Simulation summary

Within rev-vdW-DF2, the reaction NH3* + F* → NH2* + HF* on Co/Si-terminated CoSi2(110) (remark: this method missed its lab check) is found to have an activation energy relative to the separately adsorbed reactants of 1.42 eV.